With DFT (PBE), we obtain for NbTi2N3 [I4/mmm] a density of states within about 0.4 eV of the Fermi energy of 0.448 states/eV per atom.
With DFT (PBEsol), we obtain for Ag (metallic silver) [Fm-3m] a density of states within about 0.4 eV of the Fermi energy of 0.278 states/eV per atom.
With DFT (PBE), we obtain for WMoN2 [P3m1] (under -1.6% of biaxial strain in the (0001) plane) a density of states within about 0.4 eV of the Fermi energy of 0.380 states/eV per atom.
With revPBE, we obtain for iron substituting for nickel (site 1 of 3) in Al7Ni6Ru [P4/mmm] (16.7% Fe doping) a density of states within about 0.4 eV of the Fermi energy of 0.530 states/eV per atom.
With DFT-LDA, we obtain for the neutral sulfur vacancy (next to 1 Ta and 2 Zr) in ZrTaS4 [P2/m] (supercell of 24 atoms) a density of states within about 0.4 eV of the Fermi energy of 0.450 states/eV per atom.
With DFT (PBE), we obtain for copper substituting for ruthenium in C15 Ru2La (sublattice concentration 1/16) a density of states within about 0.4 eV of the Fermi energy of 1.288 states/eV per atom.
With DFT (PBEsol), we obtain for PdIr3 [Pm-3m] a density of states within about 0.4 eV of the Fermi energy of 1.412 states/eV per atom, a polycrystalline shear modulus in the Voigt-Reuss-Hill approximation of 159.0 GPa, a Young's modulus (Voigt–Reuss–Hill average) of 412.5 GPa, a highest phonon frequency at q = 0 for the cell used in the calculation of 215.7 cm⁻¹, an intraband plasma frequency ωp (isotropic average) of 8.384 eV and an orientationally averaged ρλ figure of merit of 3.673 10⁻¹⁶ Ω m².
With PBE+rVV10L, we obtain for ordered Sr0.5Ca0.5Pt3O4 [Pm-3] a density of states within about 0.4 eV of the Fermi energy of 0.221 states/eV per atom.
Calculations on nickel substituting for manganese in AlB2-type manganese diboride [P6/mmm] (sublattice concentration 1/8) with vdW-DF-cx yield a density of states within about 0.4 eV of the Fermi energy of 0.366 states/eV per atom, a spin polarization around the Fermi energy of 23.41 %, a net spin magnetization integrated over the cell of 2.869 Bohr magnetons and a max. atomic spin moment ms of 2.176 Bohr magnetons.
Calculations on the neutral zirconium vacancy (next to 3 C) in Al2Zr4CN [P-3m1] (supercell of 32 atoms) with DFT (PBEsol) yield a density of states within about 0.4 eV of the Fermi energy of 0.515 states/eV per atom.
With DFT (PBE), we obtain for Al4NiPt2Co [Amm2] (ε_biaxial = +1.5%, strain plane (001) in the ordered-cell basis) a density of states within about 0.4 eV of the Fermi energy of 0.494 states/eV per atom.
Calculations on nickel substituting for palladium in PdCo2 [I4/mmm] (20% Ni doping) with DFT-LDA yield a density of states within about 0.4 eV of the Fermi energy of 1.152 states/eV per atom, a spin polarization around the Fermi energy of -56.49 %, a net spin magnetization integrated over the cell of 18.61 Bohr magnetons and a max. atomic spin moment ms of 1.730 Bohr magnetons.
With DFT (PBEsol), we obtain for indium substituting for silicon (site 2 of 2) in NiPdSi2 [Pmn2_1] (sublattice concentration 1/16) a density of states within about 0.4 eV of the Fermi energy of 0.295 states/eV per atom.
Calculations on the neutral nickel vacancy in NiFeLi2O4 [I-4m2] (supercell of 32 atoms) with DFT (PBEsol) yield a density of states within about 0.4 eV of the Fermi energy of 0.388 states/eV per atom, a spin polarization around the Fermi energy of -36.36 %, a net spin magnetization integrated over the cell of 13.05 Bohr magnetons and a max. atomic spin moment ms of 2.780 Bohr magnetons.
Calculations on nitrogen substituting for oxygen (next to 4 Mg and 2 Zn) in ZnCrMg6O8 [P4/mmm] (sublattice concentration 1/16) with r2SCAN meta-GGA yield a density of states within about 0.4 eV of the Fermi energy of 0.034 states/eV per atom, a spin polarization around the Fermi energy of 99.99 %, a net spin magnetization integrated over the cell of 7 Bohr magnetons and a max. atomic spin moment ms of 2.808 Bohr magnetons.
With r2SCAN+D3(BJ), we obtain for HfPt2SeS4Te [Cm] (remark: doubtful) a density of states within about 0.4 eV of the Fermi energy of 0.159 states/eV per atom.